First-principles data

amorphous InGaZnO4 with 6.9 OH per nm², In atom (in C2H7InNO; bonded to O and N, and to 2 O of the surface) of the adsorbed product of the step O-In(NMe2)2* + H2O → O-In(NMe2)(OH)* + HNMe2 (earlier: In(NMe2)3 monomer binds at O-H and loses NMe2 as HNMe2), coverage 0.86 per nm² by HSE06 ΔSCF on r²SCAN+rVV10 geometries (remark: not checked against measurements; one small patch, and a learned potential made the glass; the surface is metastable, as it has a lower form; the product may have lower forms) -> core-level In 3d5/2 binding-energy shift (relative to In bonded to 3 N in gaseous In(NMe2)3) -0.19 eV
fluorinated bixbyite In2O3(111), with 3.4 bridging F per nm², surface In atom (bonded to 5 O; 1.5 Å below the surface's top heavy atom; one of 6 alike) by PBEsol ΔSCF on r²SCAN+rVV10 geometries (remark: its lab check passed, but had no case like this) -> In 3d5/2 relative binding energy (substrate line set to zero) 0.46 eV